Calculated properties

TaNb4Si3 (space group I4/mcm); DFT (r2SCAN); DOS within ~0.4 eV of EF: 0.514 states/eV per atom
Cu4SiGeSe6 (space group Cm); r²SCANh (remark: doubtful: it includes the strain energy of another functional's geometry); ΔE_mix vs. Cmc21 Cu2SiSe3 and Cmc21 Cu2GeSe3: -0.495 meV per atom
BiRu3O6 (space group R3), neutral Va_{O} defect (4-fold site), 30-atom cell; DFT (r2SCAN); DOS within ~0.4 eV of EF: 0.625 states/eV per atom
In6Ga4AsP5Sb4 (space group C2); DFT (r2SCAN); mass density: 5.149 g/cc; mean nearest-neighbour distance: 2.552 Å; unit-cell parameter a: 6.000 Å; unit-cell parameter b: 30.19 Å; c: 5.999 Å; conventional unit cell angle β: 90.00 °
Tl2HfBr2I4 (space group C2/m); hybrid DFT (HSE06); calculated lowest direct band-gap energy E_dir: 3.088 eV
Cs2SrMnBr6 (space group P-3m1), (10-10) surface, 13.3 Å film; WC (remark: doubtful: it includes the strain energy of another functional's geometry); surface energy γ: 0.1 J/m^2
BiIn2Sb3Te9 (space group P1), neutral Va_{Te} defect (site 7 of 9), 30-atom cell; HSE06+D3(BJ); DOS within ~0.4 eV of EF: 0.240 states/eV per atom
Ga2GeBi (space group I-42d), (1 1 0) facet, 10.6 Å film; DFT (r2SCAN); DOS within ~0.2 eV of EF: 0.376 states/eV per atom
Ru7IrSi8 (space group Fmmm), neutral Ir_{Si} defect (next to 8 Ru), 32-atom cell; DFT (r2SCAN) (remark: doubtful); DOS within ~0.4 eV of EF: 0.393 states/eV per atom
Ir2CoAl4 (space group R-3m), (0001) facet, 13.3 Å film; DFT (PBEsol); surface energy γ: 1.6 J/m^2
Ge6TeS5 (space group Cm); DFT (PBEsol); volume: 21 Å³/atom
KScSe2 (space group P-3m1), (10-10) surface, 13.6 Å film; LAK; EA: 3.1 eV